First-principles data

Fe3Mn13 [Amm2]; DFT (r2SCAN); energy of formation 0.0 eV per atom
LaAsO [P21/m]; DFT (r2SCAN); interband ε2 (3 eV) 5.0; interband ε2 (5 eV) 8.7
C7H5BrO3 [P-1]; r2SCAN+rVV10 shifted to the HSE06 gap; refractive index at long wavelengths 1.81; electronic permittivity 3.28; refractive index at 589 nm 1.87; birefringence at long wavelengths 0.504; birefringence at 589 nm 0.565; Abbe number 18
Au2KAsS4 [I222]; r2SCAN+rVV10; electron mass (along c) 0.94 m_e; electron mass (along b) 1.1 m_e; electron mass (along a) 2.1 m_e
C9H9F3N4O4 [P-1]; r2SCAN+rVV10; computed least direct gap 3.63 eV
Sc2AlSi2 [C2/m]; DFT (r2SCAN); resistivity times mean free path along worst axis 33.5 ×10⁻¹⁶ Ω m²
Ag3PtY4 [Pmm2]; DFT (r2SCAN); elastic constant (C11) 91.5 GPa; elastic constant (C12) 58.5 GPa; elastic constant (C13) 58.1 GPa; elastic constant (C22) 111 GPa; elastic constant (C23) 67.0 GPa; elastic constant (C33) 118 GPa
C10H8N2 [P2_1/c]; hybrid DFT (HSE06); computed least direct gap 4.03 eV; computed band gap with spin-orbit coupling 4.03 eV
La3BiPO [P21/m]; r2SCAN+rVV10; interband ε2 (0.5 eV) 12; interband ε2 (0.75 eV) 7.1; interband ε2 (1 eV) 6.3; interband ε2 (1.25 eV) 3.7; interband ε2 (1.5 eV) 4.4; interband ε2 (2 eV) 6.3
KTiS2 [R-3m]; DFT (r2SCAN); shear modulus 38.6 GPa; Young's modulus 95.0 GPa; Poisson ratio 0.23; density 2.99 g/cm³; hydrostatic bulk modulus 58.9 GPa; universal anisotropy index 0.62
Sn2Cr3Se6 [C2/m]; DFT (r2SCAN); mean Bader basin volume (Cr) 11.6 Å³; mean Bader basin volume (Sn) 22.8 Å³; mean Bader basin volume (Se) 29.1 Å³
Ca6AsP2N [P2_1/c]; DFT (r2SCAN); energy of formation -1.2 eV per atom